Q: What does DFT-PBE give for cubic O$_{3}$SrTi?
A: The lowest zone-center optical phonon frequency (negative if imaginary) is -119.4 cm-1.

Q: What does DFT-PBE give for C$_{2}$PtRb$_{2}$ in P$\bar{3}$m1, no. 164 (lattice parameters set to K$_{2}$PtC$_{2}$ values)?
A: The lowest zone-center optical phonon frequency (negative if imaginary) is 43.75 cm-1.

Task: estimate the SevenNet-0+D3(BJ) (machine-learned potential) result for SnZr2SiO8 in Cmm2.
Answer: lowest zone-center optical phonon frequency (negative if imaginary) 86.23 cm-1

Task: estimate the RPBE result for Al$_{2}$AsP in R3m, no. 160.
Answer: lowest zone-center optical phonon frequency (negative if imaginary) 92.62 cm-1

Q: What does PET-OMat-S (machine-learned potential) give for F$_{8}$Mn$_{3}$Pt in P$\bar{4}$2m, no. 111?
A: The lowest zone-center optical phonon frequency (negative if imaginary) is -146.4 cm-1.

Q: What does DFT-PBE give for MoW$_{3}$ in Fm$\bar{3}$m, no. 225?
A: The lowest zone-center optical phonon frequency (negative if imaginary) is 168.8 cm-1.

Q: What does MACE-MPA-0 (machine-learned potential) give for AgOSbSe in P3m1, no. 156?
A: The lowest zone-center optical phonon frequency (negative if imaginary) is -137.4 cm-1.

Task: estimate the PET-OMAD-S (machine-learned potential) result for Al$_{4}$N$_{3}$P in P$\bar{4}$3m, no. 215.
Answer: lowest zone-center optical phonon frequency (negative if imaginary) 213.1 cm-1

Q: What does DFT-PBEsol give for MoW in Cmmm, no. 65 ((100) biaxial strain, ε = -2%)?
A: The lowest zone-center optical phonon frequency (negative if imaginary) is 147.5 cm-1.

Task: estimate the DFT-PBE result for CuAu-ordered AlAs$_{2}$Ga.
Answer: lowest zone-center optical phonon frequency (negative if imaginary) 85.94 cm-1

Task: estimate the CHGNet 0.3.0+D3(BJ) (machine-learned potential) result for NiBr2 in R-3m.
Answer: lowest zone-center optical phonon frequency (negative if imaginary) 58.51 cm-1

Q: What does PBE+D3(BJ)-ATM give for rock-salt NTi in Fm$\bar{3}$m, no. 225 ((001) biaxial strain, ε = -0.75%)?
A: The lowest zone-center optical phonon frequency (negative if imaginary) is 521.5 cm-1.